Task: estimate the PBEsol ΔSCF on r²SCAN+rVV10 geometries result for a surface Ti atom (bonded to 5 N, and to I of the adsorbate; level with the adsorbate-free surface's top heavy atom; one of 4 alike) beside intact adsorbed SiI4 on clean TiN(100) (at a coverage of 0.86/nm²) (remark: its lab check passed, but had no case like this; partly dissociated, with a bond stretched by over 18%; its calibration, in a metal, may not carry over; at best metastable, as a reacted form is lower).
Answer: E_B(Ti 2p3/2) (E_F = 0, calibrated to one experimental line) 455.02 eV